bulk t-PbTiO₃ (P4mm), at -3% biaxial strain in its (001) plane | r2SCAN+rVV10 (remark: not checked against measurements) | edge a of its 5-atom cell: 3.762 Å | edge b of its 5-atom cell: 3.762 Å | edge c of its 5-atom cell: 4.567 Å